DFT results

LC-ωPBE-D3(BJ)/SMD//B3LYP-D4 with no outer waters gives the aqueous conversion of [Ti(SO3)(OH)2(H2O)2] (distorted octahedral, singlet, ligand bound by 2 O) to [Ti(SO3)(OH)2(H2O)] (trigonal bipyramidal, singlet, ligand bound by 2 O) (balanced by liquid water; ligand, in any protonation state: sulfite) (remark: not checked against measurements) a standard Gibbs free energy change at 25 °C of 6.0 kJ mol⁻¹.

binary-encounter-Bethe (BEB) theory on Hartree-Fock orbitals with an ωB97M-V threshold gives gaseous Zn(tBu) (name: (tert-butyl)zinc) (remark: not checked against measurements) an electron-impact total ionization cross section (TICS) at 8 eV of 0.299 Å², an electron-impact total ionization cross section (TICS) at 10 eV of 0.937 Å², an electron-impact total ionization cross section (TICS) at 12 eV of 1.63 Å², an electron-impact total ionization cross section (TICS) at 15 eV of 2.93 Å², an electron-impact total ionization cross section (TICS) at 20 eV of 5.88 Å² and an electron-impact total ionization cross section (TICS) at 30 eV of 10.1 Å².

harmonic transition-state theory on RPBE//rev-vdW-DF2 predicts that CH3C(CH2)CH3(ads) → CH3C(CH2)CH2(ads) + H(ads) on the Mo(321) surface has a log10(k_1/s⁻¹), forward step, T = 200 °C of 9.0, a log10(k_1/s⁻¹), forward step, T = 300 °C of 9.6, a log10(k_1/s⁻¹), forward step, T = 400 °C of 10.0, a log10 k_b (s⁻¹ per site, unit coverages) at 300 °C of 2.2 and a log10 of the reactive sticking probability at 300 °C of -0.7.

HSE06-D3(BJ)//r2SCAN+rVV10 gives bis(ethylcyclopentadienyl)ruthenium adsorbed on a full inhibitor layer of trimethoxy(propyl)silane (bound by Si(nPr)(OMe)3 + H* → SiC5H13O2* + CH4O; 2.3 per nm²) on hydroxylated m-ZrO2(-111), bridging OH coverage 4.5 nm⁻² (supercell area of 1.33 nm²) (remark: not checked against measurements; includes a rearrangement of the surface) an adsorption energy for molecular (undissociated) adsorption, negative if favourable of -0.78 eV.